Calculated properties

## rutile TiO2 with 4 interstitial H and 1 Ti vacancy in 16 formula units, lowest arrangement found, stress-free, space group P1, the ideal rutile cell's axes a ≤ b
DFT-PBEsol results
remark: not checked against measurements; the rutile cell can't hold a distortion that may lower it
lattice parameter a: 4.610 Å
b: 4.620 Å
unit-cell edge length c: 2.940 Å
volume per formula unit: 31.31 Å3
maximum lattice angle deviation from 90°: 0.5 degrees

## thermal ALD of ZrAl3 on Al-terminated D023-ZrAl3(110) from Zr(CH3O)(MeCp)2(CH3), then Al(N(CH3)2)3, then H2, doses: 10 Pa for 2 s then 100 Pa for 10 s then 100 Pa for 10 s, with 5 s purges
a mean-field microkinetic model on RPBE//rev-vdW-DF2 (worse than guessing on published processes) results
remark: this model missed its lab check; the model has no sink for the precursor's carbon, so any that stays limits growth; saturation is unsure, as dense layers rebuild the surface; no growth of ZrAl3; that may be false, as this functional puts deposition too far uphill
net Al loading per cycle at T = 200 °C: 0.78 atoms/nm²
net Zr loading per cycle at T = 200 °C: 0.00 atoms/nm²

## tantalum nitride (TaN) in Fm-3m, freestanding 0.44 nm thick membrane with (100) surface orientation, made, 2 atomic layers, 300 K, current along [001]
PBEsol + non-self-consistent spin-orbit coupling on rescaled r2SCAN geometries results
remark: not checked against measurements
width-normalized ballistic conductance at ΔE<sub>F</sub> = -0.2 eV: 7.72 G₀/nm
width-normalized ballistic conductance at ΔE<sub>F</sub> = -0.1 eV: 8.17 G₀/nm
width-normalized ballistic conductance at ΔE<sub>F</sub> = +0.1 eV: 8.94 G₀/nm
width-normalized ballistic conductance at ΔE<sub>F</sub> = +0.2 eV: 9.00 G₀/nm

## SiH3(NMe2) adsorbed on AlN(0001), with OH on three in four of the top Al atoms and H2O on the rest, coverage 1.00 per nm², intact
r2SCAN+rVV10 results
remark: not checked against measurements; the slab has an unscreened polarization field; the surface is metastable, as it has a lower form; at best metastable, as a reacted form is lower in r2SCAN+rVV10
E<sub>ads</sub> (negative for stable adsorption): -0.59 eV

## a free-standing (010) film of 6 cation layers cut from polar orthorhombic (Pca21) HfO2, polar axis c, 2×1 cell, bare, doped with 2 Gd for Hf and 1 O vacancy per 53 Å² cell, dopants in the outermost cation layer at the face with the higher vacuum level before doping
one-shot HSE06 on r2SCAN+rVV10 orbitals and geometries results
remark: the same calculation in r2SCAN+rVV10 missed its lab check; includes the doped film's leaving its phase with the dopants in the middle
segregation energy (mid-film reference, negative values favorable): 0.283 eV per Gd

## polar Pca2₁ Hf<sub>0.5</sub>Zr<sub>0.5</sub>O<sub>2</sub> containing Mg on 6.25% of cation sites together with compensating O-site vacancies on 3.12% of O sites, (001) film at -2% biaxial strain, one quasi-random Hf15Zr15Mg2O62 cell, uniform polarization reversal with oxygen crossing the cation planes, through Pbcm
r2SCAN+rVV10 results
remark: not checked against measurements
switching barrier E<sub>b</sub>: 143.9 meV per formula unit
E<sub>reversed</sub> − E<sub>initial</sub> (dopants fixed in place): 18.6 meV per formula unit
P<sub>s</sub> along c (ΔP/2): 69.9 μC/cm²

## 3C-silicon carbide in F-43m, W-on-Si substitution, 3C polytype, charge +1, spin 1/2, about D2d symmetry
DD-PBE0 on HSE06 geometries results
combined contribution of all carbon atoms to the net spin magnetisation: 0.14 electrons
combined contribution of all silicon atoms to the net spin magnetisation: 0.17 electrons
combined contribution of all tungsten atoms to the net spin magnetisation: 0.69 electrons

## amorphous Ga-Zn mixed oxide with a molar Ga-to-Zn ratio of 2:1, O atom (bonded to 1 Ga and 3 Zn; 3.50 Å from the defect) at interstitial H (charge -1; as a hydroxyl; nearest metals Ga at 2.4 Å, Ga at 2.6 Å, Ga at 2.8 Å, Ga at 2.9 Å and Ga at 3.1 Å)
HSE06 on r2SCAN geometries results
remark: such values missed their lab check; a learned potential made the glass; metals trap two of the electrons
nuclear quadrupole coupling constant C_Q of ¹⁷O: -3.59 MHz

## the reaction acac* + H2O* → Hacac* + OH* on Cu(111), Hacac: acetylacetone (enol), acac: acetylacetonate
RPBE//rev-vdW-DF2 results
remark: a lower minimum lies just before the saddle
barrier height from the separately adsorbed reactants: 0.20 eV

## bare ruthenium (0001) substrate, band of the C-H stretch of CH3 bonded to three Ru (one mode per cell) at the reacting site after the step AlMe2(OiPr) → AlMe(OiPr)* + Me*, 1.0 nm² cell
DFT-PBEsol results
remark: not checked against measurements; the product may have lower forms
out-of-plane IR intensity per cell: 0.0 km/mol

## amorphous In-Zn mixed oxide with a molar In-to-Zn ratio of 2:1, O atom (bonded to 2 In and 1 Zn at 1.93 to 2.23 Å), defect-free, quenched sample 5
DFT-r2SCAN results
remark: such values missed their lab check; a learned potential made the glass
nuclear quadrupole coupling constant C_Q of ¹⁷O: 5.04 MHz
quadrupolar asymmetry: 0.40

## gas-phase dissociative ionization e⁻ + MnCp(CO)2(NH3) → Mn(CO)2(NH3)⁺ + Cp + 2 e⁻
ωB97M-V//ωB97X-D3(BJ) results
remark: not checked against measurements
thermochemical threshold at 0 K: 9.18 eV

## beta-Si3N4 in P63/m, Hf on Si's site next to P on Si's site, charge -3, atom: Hf with 6 N at 1.94 to 2.85 Å, part of the defect
r2SCAN ΔSCF results
remark: such values missed their lab check, which had only other elements; the frozen core may make Hf's shifts 10 to 20% too large
ΔE<sub>B</sub>(Hf 4f) relative to Hf_Si (q = 0): -1.79 eV
initial-state component of the Hf 4f XPS chemical shift, referenced to hafnium substituting for silicon in the 0 charge state: -1.59 eV
final-state contribution to the Hf 4f core-level shift relative to Hf on the Si site in charge state 0: -0.20 eV

## beta-gallium oxide in C2/m, complex of a C-on-O substitution and a Fe-on-Ga substitution, in its lowest form at each charge
DD-r2SCAN results
remark: the pair may not be bound; the supercell may bias an open shell's anisotropy; not checked against measurements
dE_f/dε for biaxial strain in the (001) plane, tension positive, q = 0: -287 meV/%
strain coefficient of the formation energy for uniaxial stress along [100], tension positive, charge state q = 0: -128 meV/%

## fluorinated m-HfO<sub>2</sub>(-111) slab with 18.3 F atoms per nm² of surface, surface F atom (bonded to Hf; 0.5 Å below the adsorbate-free surface's top heavy atom) beside intact adsorbed AsH3, coverage 0.76 per nm²
r2SCAN ΔSCF on r2SCAN+rVV10 geometries results
remark: its lab check passed, but had no case like this; the surface is metastable, as it has a lower form; a bond of the surface opens
E<sub>B</sub>(F 1s) (adsorbate-free surface E<sub>vac</sub> = 0, calibrated to one experimental line): 691.17 eV

## diamond cubic Si in Fd-3m, Ga on Si's site next to Ga on Si's site, net spin 1 μB at charge -1 and 0 μB at charge -2
DFT-HSE06 results
remark: the pair isn't bound at some charges; such energies were too low in their lab check
vertical photoionization energy for electron emission from charge state -2: 0.43 eV
vertical PL energy, valence band hole captured by the defect at q = -2: 0.71 eV

## amorphous In-Ga-Zn oxide (In:Ga:Zn = 2:1:3), O atom (bonded to 1 Ga and 3 Zn; 2.52 Å from the defect) at interstitial H (charge -1; as H on metal; nearest metals Zn at 1.7 Å, In at 1.8 Å, Zn at 2.7 Å, Zn at 2.8 Å and Zn at 3.0 Å)
LAK on r2SCAN geometries results
remark: such values missed their lab check; a learned potential made the glass; usually not the lowest form at this charge; includes a lasting rearrangement of the glass; the sign means little, as η is near 1
nuclear quadrupole coupling constant C_Q of ¹⁷O: 1.98 MHz

## amorphous In-Zn mixed oxide with a molar In-to-Zn ratio of 5:1, O atom (bonded to 3 In; 3.16 Å from the defect) at an O vacancy (charge +2; the missing O was bonded to 3 In; nearest metals In at 2.3 Å, In at 2.5 Å, In at 3.0 Å, In at 3.6 Å and In at 3.7 Å)
LAK on r2SCAN geometries results
remark: such values missed their lab check; a learned potential made the glass; includes a lasting rearrangement of the glass
nuclear quadrupole coupling constant C_Q of ¹⁷O: 4.82 MHz

## amorphous Ga-Zn mixed oxide with a molar Ga-to-Zn ratio of 1:1, Zn atom (bonded to 4 O; 2.78 Å from the defect) at interstitial H (charge -1; as H on metal; nearest metals Zn at 1.6 Å, Zn at 2.2 Å, Zn at 2.4 Å, Zn at 2.8 Å and Ga at 2.8 Å)
HSE06 on r2SCAN geometries results
remark: such values missed their lab check; a learned potential made the glass; usually not the lowest form at this charge; includes a lasting rearrangement of the glass
⁶⁷Zn C_Q: -17.8 MHz

## SiO<sub>2</sub> on (001)-oriented Si (structure model 3), Si dangling bond (backed by three Si, a centre of the Pb family) near the interface, 0.9 Å into the Si from interface 1, total charge 0, reaction: Si-H + NH3 → Si-NH2 + H2
r2SCAN+rVV10 + transition-state theory with a kT/h prefactor results
remark: one path at one site in one model; not checked against measurements
log10 of the ZPE-corrected forward rate constant in s⁻¹ at 125 °C: -2.8
log10 of the ZPE-corrected forward rate constant in s⁻¹ at 400 °C: 3.8
log10 of the ZPE-corrected reverse rate constant in s⁻¹ at 125 °C: -2.5
log10 of the ZPE-corrected reverse rate constant in s⁻¹ at 400 °C: 4.0

## sinoite (disilicon dinitride oxide), complex of an Al-on-Si substitution and an O-on-N antisite, charge +1, spin 1/2, about C1 symmetry, nucleus: N with 2 Si at 1.76 to 1.78 Å and 1 Al at 1.90 Å, with the most spin
DD-PBE0 on HSE06 geometries results
a<sub>iso</sub>(¹⁴N): 26.8 MHz
¹⁴N anisotropic hyperfine constant b (A∥ = a + 2b): 38.0 MHz
e²Qq/h (¹⁴N): 4.74 MHz
Voronoi atomic spin population ρ: 0.807 electrons

## Cr on Mo's site beside an adatom of H in free-standing monolayer 2H-MoTe2
rev-vdW-DF2 results
remark: the same atoms are lower as another defect; its spin or shape changed in this method; not checked against measurements
pair binding energy (neutral defects, energy released on pairing): 0.40 eV

## wurtzite gallium nitride, complex of an As-on-N substitution and an As-on-N substitution, charge +1, spin 1/2, about Cs symmetry, nucleus: Ga with 4 N at 1.93 to 1.95 Å, 5.05 Å from the atom with the most spin, mean of 2 alike
r2SCAN on HSE06 geometries results
remark: the isotropic part lacks core polarization; in a test radical the isotropic part was over 25% off the all-electron value
isotropic hyperfine parameter a(⁶⁹Ga): 15.4 MHz
b(⁶⁹Ga) (axial hf term, A∥ = a + 2b): 3.17 MHz

## I atom transfer from adsorbed AlClI<sub>2</sub> to the Al-terminated Ni<sub>2</sub>Al<sub>3</sub>(10-11) surface, leaving AlClI*
harmonic transition-state theory on RPBE//rev-vdW-DF2 results
log10 of the forward rate constant in s⁻¹ at 200 °C: 10.2
log10 of the forward rate constant in s⁻¹ at 300 °C: 10.7
log10 of the forward rate constant in s⁻¹ at 400 °C: 11.0
log10 of the reverse rate constant in s⁻¹ at 300 °C, per site at unit coverages: 8.5
log10 of the reactive sticking coefficient at 300 °C: 0.0